DFT results

Q: What does DFT (PBEsol) give for TiRhAg (space group C2/c)?
A: The average volume per atom is 15.2 Å3/atom.

Q: What does WC give for LaAgF4 (lanthanum silver fluoride) (space group P4/mmm, no. 123)?
A: The average volume per atom is 15.8 Å3/atom.

Task: estimate the PET-OMat-S (machine-learned potential) result for CaNi4GeP2 (space group P4/mmm).
Answer: bulk modulus 125 GPa

Task: estimate the SevenNet-l3i5 (machine-learned potential) result for Au2HPS4 (space group P1, no. 1).
Answer: E_form -0.14 eV per atom

Q: What does DFT (r2SCAN) give for Y10PN (space group P2/m, no. 10) (+2% biaxial strain in the (001) plane)?
A: The average volume per atom is 30.2 Å3/atom.

Task: estimate the DFT (r2SCAN) result for intermetallic Y3Au2Ga (space group P4/mmm, no. 123).
Answer: lattice parameter a 3.571 angstrom, unit cell dimension c 10.81 angstrom, density ρ 8.798 g/cm^3 and average distance from each atom to its closest neighbor 3.091 angstrom

Q: What does DFT (r2SCAN) give for Be2GeSiAs4 (space group I-4, no. 82)?
A: The harmonic average of the effective mass of holes over crystal directions is 0.220 m0.

Task: estimate the vdW-DF3-opt2 result for GeSeH2 (space group Cm) (on the lattice of GeSH2).
Answer: calculated band gap Eg 1.56 eV